First-principles data

Task: estimate the PBE+D3 result for the (11-20) face of SrInAl2Sb (strontium indium aluminum antimonide) [P3m1] (film 9.0 angstroms in thickness).
Answer: work function 3.26 eV

Q: What does DFT-PBEsol give for the (10-10) NiAs-type CrSb surface (film 10.3 angstroms in thickness)?
A: The work function is 4.86 eV.

Task: estimate the PBE+D3(BJ) result for a 2D form of ScNbS4 (scandium niobium sulfide) [P2/m] (1 monolayer).
Answer: work function 6.08 eV

Q: What does DFT-PBE give for the (100) Nb2As3P surface [C2/m] (film 4.6 angstroms in thickness)?
A: The work function is 4.62 eV.

Task: estimate the DFT-PBEsol result for a slab cut parallel to the (001) plane of AlAs (aluminum arsenide) (ca. 8 Å thick, outermost aluminum exchanged for gallium).
Answer: work function 4.88 eV

Q: What does DFT-PBE give for the (100) surface of PtRu2GaAl2 [Cmmm] (8.5 Å film)?
A: The work function is 4.81 eV.

Task: estimate the DFT-r2SCAN result for the (010) face of Zr3TiN2 (zirconium titanium nitride) [Amm2] (film 11.5 angstroms in thickness).
Answer: work function 3.35 eV

Task: estimate the r2SCAN+rVV10 result for the (110) face of CuIn4 intermetallic [Ccce] (film 8.2 angstroms in thickness).
Answer: work function 4.04 eV

Task: estimate the DFT (LDA) result for the (110) face of MnCuZn2 intermetallic [P4/mmm] (film 7.7 angstroms in thickness).
Answer: work function 4.06 eV

Q: What does PW91 give for a slab cut parallel to the (001) plane of NbC (niobium carbide) (ca. 9 Å thick, outermost niobium exchanged for zirconium)?
A: The work function is 3.39 eV.

Task: estimate the AM05 result for a (010) film of VNi2 (about 7 Å thick, with Mo for the outermost V).
Answer: work function 4.16 eV

Task: estimate the DFT-PBEsol result for the (11-20) face of NiCuAl intermetallic [P3m1] (film 4.0 angstroms in thickness).
Answer: work function 4.45 eV